DFT results

Within r2SCAN, CoNiGe2 (Pmc21) is found to have an average volume per atom of 13 Å³/atom.